Calculated properties

an S vacancy near the interface of amorphous SiO2 on monolayer MoS2, 1.5 Å into the monolayer MoS2 from interface 1, at a site bonded to 3 Mo
functional: HSE06+D3(BJ)
remark: one site in one model; one charge is only metastable; a nearby site is lower; a lower state of another sort isn't counted; includes a wider rearrangement of the stack; not converged with the cell's size; a broken-symmetry spin state; this method missed its lab check
unrelaxed -1 → -2 transition level above the valence band of monolayer MoS2: 2.49 eV
reorganisation energy released in charge state -2 after vertical charge transition from -1: 0.36 eV
unrelaxed -2 → -1 transition level above the valence band of monolayer MoS2: 1.97 eV
reorganisation energy released in charge state -1 after vertical charge transition from -2: 0.16 eV
mass-weighted atomic displacement on charge capture or emission, ΔQ (-1/-2): 6.5 amu^½ Å

S on O's site near the interface of amorphous Al2O3 on monolayer MoS2, 3.6 Å into the amorphous Al2O3 from interface 1, at a site bonded to 3 Al
functional: HSE06+D3(BJ)
remark: one site in one model; a metastable level; not converged with the cell's size; this method missed its lab check; includes rebonding
unrelaxed +1 → 0 transition level above the valence band of monolayer MoS2: 2.09 eV
reorganisation energy released in charge state 0 after vertical charge transition from +1: 1.57 eV
mass-weighted atomic displacement on charge capture or emission, ΔQ (+1/0): 4.3 amu^½ Å